Computed values

Crystal	Symmetry	Case	Method	Result
AuIn3Sb2Te2	P-4m2	-	DFT-PBEsol	shear modulus (Hill average) 17.21 GPa; Young's modulus (Hill average) 45.89 GPa; elastic constant C11 73.16 GPa; elastic constant C12 26.13 GPa; elastic constant C13 38.66 GPa; elastic constant C33 60.05 GPa
YCoAl2	Cmcm	-	DFT-HSE06	lowest optical phonon at the zone centre (negative if imaginary) 114.7 cm⁻¹
LaYZnAl	Imm2	-	DFT-r2SCAN	volume 25 Å³ per atom
TiSi3C4	P3m1	under uniaxial strain of +2.4% in the [1-100] direction, other dimensions fixed	DFT-r2SCAN	energy relative to the unstrained cell 8.186 meV/atom; uniaxial stress, positive in tension 9.903 GPa